Calculated properties

Formula & System & Functional & Remark & Mean energy of the Ti d level in the conduction band relative to the VBM [eV] & E_min − E_VBM for the Ti d level in the conduction band [eV] & top of the Ti d states in the conduction band, measured from the valence band maximum [eV] & Electron occupancy of the resonant Ti d level in the CB [%] & Projection of the conduction-band Ti d level onto the Ti atom [%] \\
\hline
P-4m2 Si₃Ge with 7.5×10²⁰ Ti atoms/cm³ occupying 2.08% of the Si positions & ordered alloy, periodic array of neutral dopants, site beside 2 Si and 2 Ge, at the undoped r2SCAN lattice, no spin-orbit coupling & HSE06 on r2SCAN geometries & not checked against measurements & 1.78 & 1.21 & 2.53 & 0.0 & 46 \\
titanium-doped germanium (Fd-3m) with a substitutional dopant concentration of 6.8×10²⁰ cm⁻³ (1.56 at.%) & neutral dopants in a periodic supercell, undoped r2SCAN lattice parameters, without SOC, CBM taken at L & r2SCAN & not checked against measurements & 0.940 & 0.58 & 2.01 & 0.0 & 60 \\